First-principles data

- bismuth selenoiodide [No. 11]: LAK directionally averaged hole effective mass (harmonic mean) 1.690 mₑ
- Sc3Y2LaO9 [No. 8]: r2SCAN meta-GGA (remark: doubtful) directionally averaged hole effective mass (harmonic mean) 5.458 mₑ
- Hg3PbSe4 [No. 121]: r2SCAN meta-GGA directionally averaged hole effective mass (harmonic mean) 0.913 mₑ, maximum zone-centre vibrational frequency of the computational cell 162.0 cm^-1
- In2K2IBr5 [No. 1]: r2SCAN meta-GGA directionally averaged hole effective mass (harmonic mean) 0.892 mₑ, energy of mixing ΔE_mix (reference states: KInI3 and KInBr3, both in space group R3) 4.439 meV/atom